## a-InGaZnO₄ at a low density of 4.75 g/cm³, In atom (bonded to 5 O at 2.09 to 2.22 Å) (the lower in coupling of 2 such), defect-free quenched configuration #2
HSE06 on r2SCAN geometries results
remark: such values missed their lab check, which had only other elements; a learned potential made the glass
quadrupole coupling C_Q of ¹¹⁵In: -125 MHz